Simulation summary

Nb$_2$AsP in Pc by DFT-PBEsol (remark: without LO-TO splitting) → ω$_{max}$(Γ) 374 cm^-1
BeCaBaSb$_2$ in Cmc2$_1$, at 1 gigapascals by PET-MAD-S 1.6+D3(BJ) (machine-learned potential) (remark: without LO-TO splitting) → ω$_{max}$(Γ) 386 cm^-1